First-principles data

We ran rMS-RPBEl on TiRu$_{2}$Ni (P4/mmm, tetragonal) and found that its V/N is 13.2 Å³/atom.
We ran rev-vdW-DF2 on anatase titanium(IV) oxide (I4$_{1}$/amd, tetragonal) and found that its m$_{h}$* (harmonic average over directions) is 1.446 m₀. In experiments on TiO2 (I41/amd), the hole mass is 0.8 m_e (anatase).
We ran PET-OMAD-S+D3(BJ) (machine-learned potential) on C$_{4}$H$_{11}$NO$_{2}$Te (Pmn2$_{1}$, orthorhombic) (remark: doubtful: it relaxed to a cell whose proportions differ from the given one's by over 8%) and found that its V/N is 9.3 Å³/atom.
When VSiC2 (P3m1) (-0.5% uniaxial strain along [11-20]) is calculated with r²SCAN, the V/N is 10.9 Å³/atom.
When Ni$_{5}$S (C2/m, monoclinic) is calculated with r²SCAN, the calculated band gap E$_{g}$ is 0.00 eV.
We ran HSE06 on CsAlS$_{2}$ (C2/c, monoclinic) (on the lattice of CsAlSe2) and found that its calculated direct band gap is 4.120 eV, its polycrystalline shear modulus in the Voigt-Reuss-Hill approximation is 4.78 GPa, its E$_{VRH}$ is 12.15 GPa, its isotropic Poisson ratio (VRH) is 0.270, its speed of sound (longitudinal, polycrystalline) is 2.409 km s⁻¹ and its transverse wave speed c$_{T}$ in a polycrystalline solid is 1.353 km s⁻¹.
When Mn$_{2}$Ni$_{3}$ (R$\bar{3}$m, rhombohedral) (-1.2% biaxial strain in the (10-10) plane) is calculated with PBEsol, the calculated band gap E$_{g}$ is 0.00 eV.
When NaAlTe$_{2}$ (P$\bar{3}$m1, trigonal) is calculated with LDA, the bulk modulus K is 41 GPa.